Computed values

tetragonal LaCdBiO (103) [P4/nmm]; r2SCAN meta-GGA (remark: may be polar); surface energy: 0.61 J/m²
trigonal YSn2TaN4 [P3m1]; r2SCAN+rVV10 (remark: the magnetic order is undecided); largest atomic moment: 0.09 μB; magnetisation: 0.03 T; size of the spin polarisation at Fermi level: 44 %